Simulation summary

[DFT (r2SCAN)] Ba8In3 in No. 2: magnetization M = 0.09 μB per atom
[DFT (r2SCAN)] Sc2S in No. 129: magnetization M = 0.12 μB per atom
[DFT (r2SCAN)] YCo2Ge2 in No. 139: magnetization M = 0.00 μB per atom
[r2SCAN+U] ZnTiMo(PO4)3 in R3c: magnetization M = 0.00 μB per atom
[DFT (r2SCAN)] TiNi4Pt in No. 191: magnetization M = 0.00 μB per atom
[r2SCAN+rVV10] CsGdHgSe3 in No. 63: magnetization M = 0.00 μB per atom
[r2SCAN+rVV10] PuI2Cl6 in C2/c: magnetization M = 0.45 μB per atom
[r2SCAN+U] PbPuCl6 in No. 148: magnetization M = 0.50 μB per atom
[DFT (r2SCAN)] CeCr4Al8 in No. 139: magnetization M = 0.00 μB per atom
[DFT (r2SCAN)] LaAg6F12 in No. 148: magnetization M = 0.16 μB per atom
[DFT (r2SCAN)] Sr6Ag3Fe5O10Se4 in No. 21: magnetization M = 0.11 μB per atom
[DFT (r2SCAN)] Eu2SiO3Cl2 in No. 87: magnetization M = 1.75 μB per atom
[r2SCAN+U] Sr2Ni3F10 in No. 12: magnetization M = 0.00 μB per atom
[DFT (r2SCAN)] Mo3Cr5 in Cmmm: magnetization M = 0.00 μB per atom
[DFT (r2SCAN)] PuTa3O10 in No. 70: magnetization M = 0.21 μB per atom
[r2SCAN+rVV10] MnH3C7O3 in No. 2: magnetization M = 0.00 μB per atom